[GLLB-SC] AlP [P42/mnm], +3% uniaxial strain along [001], other dimensions held: calculated smallest direct gap = 2.810 eV; vs measured: unstrained AlP (zincblende, F-43m): smallest direct gap 3.63 eV (at zone centre, extrapolated to 0 K)
[rVV10] BiOF [P3m1] (remark: without LO-TO splitting): highest zone-center phonon = 356 cm⁻¹